First-principles data

transition-state theory on r2SCAN+rVV10 predicts that the reaction HfCl4 → HfCl3* + Cl* (dissociative adsorption) on bare α-quartz SiO2(0001), closed by siloxane bridges (1.44 nm² cell) (remark: this method missed its lab check on barriers; a lower path may exist; may be largely strain; the saddle may be that of another motion) has a log10 k$_{ads}$→TS (k in s⁻¹) at 300 °C of -23.5 and a log10 k$_{ads}$→TS (k in s⁻¹) at 400 °C of -18.2.
transition-state theory on RPBE//r2SCAN+rVV10 predicts that the etch step (*Si)3Si(OH) + H2O(g) + H2O(g) → (*Si)2Si(OH)2 + *SiH + H2O(g) (H2O breaking the Si-Si back bond, with a second H2O as the proton's relay) on Si(111) with a single hydrogen atom chemisorbed on each first-layer silicon atom (cell area 1.15 nm²) (remark: r2SCAN+rVV10 missed its lab check on barriers) has a log10 of the elementary-step rate constant in s⁻¹ from the adsorbed state at T = 25 °C of -36.7 and a log10 of the elementary-step rate constant in s⁻¹ from the adsorbed state at T = 250 °C of -16.5.